Calculated properties

formula  symmetry  theory  result
Mg5 Ru1  C2/m, monoclinic  r²SCAN  partial DOS of Ru 4d states at EF per eV and Ru atom 0.79
Au2 Bi4 La1 Y1  P4mm, tetragonal  r2SCAN+rVV10  Im ε_inter at ħω = 0.5 eV 80; Im ε_inter at ħω = 0.75 eV 39; Im ε_inter at ħω = 1 eV 24; Im ε_inter at ħω = 1.25 eV 26; Im ε_inter at ħω = 1.5 eV 32; Im ε_inter at ħω = 2 eV 25